Computed values

- TaB₂ (P6/mmm, no. 191), neutral tantalum monovacancy: optB86b-vdW on r2SCAN geometries (remark: not checked against measurements) formation energy referenced to bulk Ta 0.42 eV
- Rh (Fm-3m), under a constant hydrostatic pressure of 4 GPa, in shear on (111) along [11-2], other stresses relaxed, stress and strain counted from the hydrostatic state: r²SCAN volume strain ε_V under 1.4% applied shear strain 0.0 %, volume strain ε_V under 3.5% applied shear strain 0.1 %, volume strain ε_V under 7% applied shear strain 0.2 %, volume strain ε_V under 10.5% applied shear strain 0.5 %, volume strain ε_V under 12.2% applied shear strain 0.7 %, volume strain ε_V under 14% applied shear strain 0.9 %
- gas-phase reaction BH2Me → BH2 + Me: a collision-limit estimate on PBE0-D3(BJ) (remark: not checked against measurements) upper-limit estimate of log10(k_∞ / s⁻¹) at T = 200 °C -30.5, upper-limit estimate of log10(k_∞ / s⁻¹) at T = 300 °C -22.1, upper-limit estimate of log10(k_∞ / s⁻¹) at T = 400 °C -16.2
- MgF₂(110), ligand transfer F* + Hacac → acac* + HF, which hands acac to a top Mg atom (originally bonded to 5 F), 1.58 nm² cell: rev-vdW-DF2//r2SCAN+rVV10 (remark: not checked against measurements; the product has a lower form) overall reaction energy, separated reactants to separated products 0.63 eV, desorption energy (E_des) of the gas-phase product 0.31 eV
- the reaction MoOF2* → MoOF* + F* on Mo(321): optB88-vdW//rev-vdW-DF2 (remark: the same calculation in rev-vdW-DF2 missed its lab check; no saddle was found on the path) maximum energy along the proposed reaction path, relative to the adsorbed reactant 0.17 eV
- interstitial O₂ molecule in 4:2:3 amorphous In-Ga-Zn oxide (ratio In:Ga:Zn), at a site beside a void where it rests at charge 0 as a triplet O2 molecule, with O bonded to no metal, and O bonded to In at 2.58 Å: HSE06 (remark: a learned potential made the glass; not checked against measurements, and a related check on crystals missed; one site in one model) U_eff 0.21 eV
- W (Im-3m, no. 229), W-site Re at the energy barrier top for 1/2[11-1] shear on (112): r²SCAN rhenium Bader net charge at the nearest site to the fault plane -0.69 e, d_min(Re–X) at the site nearest the fault plane, X = any neighboring atom 2.688 Å, Bader charge on Re in the bulk-like region far from the fault -0.72 e, shortest interatomic distance to Re at a site far from the fault 2.739 Å, relaxation volume far from the fault -1.1 Å^3
- OH-terminated amorphous Al₂O₃ (7.2 OH nm⁻²), MoO2Cl2 adsorbed on a full inhibitor layer of ethanethiol (bound by EtSH + OH* → C2H5S* + H2O; 4.5 per nm²), 1.11 nm² cell: transition-state theory on r2SCAN+rVV10 (remark: not checked against measurements; one patch of a glass that a learned potential made; the slab has a lower form; with estimated vibrations) molecular desorption activation energy from the local Arrhenius slope at 400 °C 0.91 eV, log10(ν_des / s⁻¹) for desorption of the intact molecule at 400 °C 18.8, decadic logarithm of the molecular desorption rate constant in s⁻¹ at 250 °C 10.0, decadic logarithm of the molecular desorption rate constant in s⁻¹ at 400 °C 12.0, decadic logarithm of the molecular desorption rate constant in s⁻¹ at 550 °C 13.2